bare Cu(111) surface, reaction Mn(EtCp)2 → C14H17Mn* + H* (by C-H scission; Mn(EtCp)2 = bis(ethylcyclopentadienyl)manganese), 0.88 nm² supercell by rev-vdW-DF2//r2SCAN+rVV10 (remark: r2SCAN+rVV10 missed its lab check on barriers; crowded by its periodic images; the gas's spin state is unsure) → apparent activation energy relative to the separated reactants -1.55 eV
a-HfO2 (6.7 OH/nm²), reaction Hf(NMe2)4 → HfC8H24N4(H)* (in which the surface's O-H bond parts, with what it took from the surface in brackets; Hf(NMe2)4 = tetrakis(dimethylamido)hafnium) at a full inhibitor layer of imidazole (bound by imidazole + OH* → C3H3N2* + H2O; 3.3 per nm²), less one molecule per cell,, 1.19 nm² supercell by ωB97M-V//r2SCAN+rVV10 (remark: not checked against measurements; from a constrained structure, not a true saddle; one patch of a glass that a learned potential made) → apparent activation energy relative to the separated reactants -1.60 eV
bare W(110) surface, reaction [C4H9S]* + MoO2Cl2 → Cl* + [C4H9S]MoO2Cl* at a full inhibitor layer of butanethiol (bound by BuSH → C4H9S* + ½ H2; 6.1 per nm²), 1.48 nm² supercell by rev-vdW-DF2//r2SCAN+rVV10 (remark: not checked against measurements; the top may be a constrained point on the way into the layer) → apparent activation energy relative to the separated reactants 1.94 eV
bare Ru(0001) surface, reaction Ir(MeCp)(chd) → Ir(MeCp)* + chd* (Ir(MeCp)(chd) = (1,3-cyclohexadiene)(methylcyclopentadienyl)iridium), 1.01 nm² supercell by optB88-vdW//r2SCAN+rVV10 (remark: r2SCAN+rVV10 missed its lab check on barriers; crowded by its periodic images; the saddle covers only part of the step) → apparent activation energy relative to the separated reactants -1.92 eV